Computed values

Q: What does GGA-PBEsol give for GaAl2N3 in Immm (-1.6% uniaxial strain along [010])?
A: The E_strain is 2.319 meV per atom and the longitudinal stress in uniaxial tension (+) or compression (−) is -5.370 GPa.

Task: estimate the EAM (force field) result for WPdPt in Cmcm (+3.6% biaxial strain in the (100) plane).
Answer: E_strain 34.80 meV per atom and mean in-plane stress (negative in compression) 9.298 GPa

Task: estimate the r²SCAN result for barium nickelate (BaNiO3) in No. 186 (ε = +3% along [11-20], all other strain components zero) (remark: doubtful).
Answer: E_strain 5.832 meV per atom and longitudinal stress in uniaxial tension (+) or compression (−) 4.510 GPa

Q: What does HISS+SOC give for ordered Ta0.5Nb0.5As2 in No. 8 (uniaxial strain ε = +3% along [001])?
A: The E_strain is 13.43 meV per atom and the longitudinal stress in uniaxial tension (+) or compression (−) is 7.942 GPa.

Q: What does GGA-PBEsol give for lithium copper gallium selenide (LiCuGa2Se4) in No. 121 (ε = +1% along [100], all other strain components zero)?
A: The E_strain is 0.505 meV per atom and the longitudinal stress in uniaxial tension (+) or compression (−) is 0.735 GPa.

Task: estimate the GFN1-xTB (tight binding) result for Al5As4Sb in I-4m2 (+1% uniaxial strain along [001]).
Answer: E_strain 0.316 meV per atom and longitudinal stress in uniaxial tension (+) or compression (−) 0.464 GPa

Q: What does WC give for lead aluminum tantalum oxide (Pb2AlTaO6) in No. 225 (ε_biax = -3% in the (001) plane)?
A: The E_strain is 23.51 meV per atom and the mean in-plane stress (negative in compression) is -11.02 GPa.

Q: What does GGA-PBEsol give for Mg2HfZrN4 in P2/m (+3.6% biaxial strain in the (010) plane)?
A: The E_strain is 36.52 meV per atom and the mean in-plane stress (negative in compression) is 13.86 GPa.

Task: estimate the rVV10 result for ordered AlSCl0.5Br0.5 in No. 8 (ε_biax = +2.4% in the (010) plane).
Answer: E_strain 2.478 meV per atom and mean in-plane stress (negative in compression) 0.688 GPa

Q: What does SevenNet-l3i5 (machine-learned potential) give for the Mg-Pd-Ag-Au compound Mg3Pd6Ag2Au in No. 12 (ε_biax = -0.8% in the (001) plane)?
A: The E_strain is 1.475 meV per atom and the mean in-plane stress (negative in compression) is -1.853 GPa.

Q: What does PET-MAD-S 1.6 (machine-learned potential) give for cadmium hafnium oxide (Cd2HfO4) in No. 12 ((001) biaxial strain, ε∥ = +2.25%, ε⊥ = 0)?
A: The E_strain is 9.325 meV per atom and the mean in-plane stress (negative in compression) is 4.698 GPa.

Task: estimate the r²SCAN result for chalcopyrite CuBS2 (ε = +1% along [110], all other strain components zero).
Answer: E_strain 1.002 meV per atom and longitudinal stress in uniaxial tension (+) or compression (−) 2.263 GPa

Task: estimate the GGA-PBEsol result for Mg3BN3 in P63/mmc (+1.5% biaxial strain in the (0001) plane, other dimensions held).
Answer: E_strain 3.943 meV per atom and mean in-plane stress (negative in compression) 3.432 GPa

Task: estimate the r²SCAN result for calcium silver rhodium hydride (CaAgRhH6) in No. 216 (ε = +1.5% along [001], all other strain components zero).
Answer: E_strain 0.647 meV per atom and longitudinal stress in uniaxial tension (+) or compression (−) 1.421 GPa

Task: estimate the BEEF-vdW result for rutile SnO2 in P42/mnm (+1.6% uniaxial strain along [110], other dimensions held).
Answer: E_strain 3.095 meV per atom and longitudinal stress in uniaxial tension (+) or compression (−) 5.180 GPa

Task: estimate the GAM result for Ba2Zn2AsSbF2 in No. 99 (uniaxial strain ε = -1% along [100]).
Answer: E_strain 0.610 meV per atom and longitudinal stress in uniaxial tension (+) or compression (−) -0.745 GPa

Task: estimate the SCAN+rVV10 result for Mg3CdTeS3 in R3m (+1% uniaxial strain along [11-20]).
Answer: E_strain 0.864 meV per atom and longitudinal stress in uniaxial tension (+) or compression (−) 0.378 GPa

Q: What does r²SCAN give for yttrium scandium aluminum nitride (YSc2AlN4) in No. 166 (ε_biax = -0.8% in the (10-10) plane)?
A: The E_strain is 1.981 meV per atom and the mean in-plane stress (negative in compression) is -3.537 GPa.

Task: estimate the r²SCAN result for barium zincate (BaZnO2) in No. 63 (ε_biax = +1% in the (010) plane).
Answer: E_strain 1.697 meV per atom and mean in-plane stress (negative in compression) 1.721 GPa

Q: What does DFT-LDA give for ordered In0.5Ga0.5P0.5As0.5 in No. 25 (uniaxial strain ε = -2.4% along [001])?
A: The E_strain is 2.914 meV per atom and the longitudinal stress in uniaxial tension (+) or compression (−) is -1.593 GPa.

Q: What does GGA-PBEsol give for ordered Ge0.75Si0.25 in No. 156 (ε_biax = -2% in the (0001) plane)?
A: The E_strain is 10.45 meV per atom and the mean in-plane stress (negative in compression) is -3.998 GPa.

Task: estimate the SevenNet-l3i5+D3(BJ) (machine-learned potential) result for ordered Ga0.2In0.8P0.4As0.6 in No. 44 (ε_biax = +1% in the (001) plane).
Answer: E_strain 1.446 meV per atom and mean in-plane stress (negative in compression) 0.874 GPa

Q: What does optB88-vdW give for scandium lead tin oxide (Sc2PbSnO6) in No. 146 ((0001) biaxial strain, ε∥ = +3%, ε⊥ = 0)?
A: The E_strain is 25.34 meV per atom and the mean in-plane stress (negative in compression) is 9.934 GPa.

Task: estimate the DFT-LDA result for beryllium zinc sulfide (BeZn3S4) in No. 215 (ε = +1.6% along [001], all other strain components zero).
Answer: E_strain 1.756 meV per atom and longitudinal stress in uniaxial tension (+) or compression (−) 2.004 GPa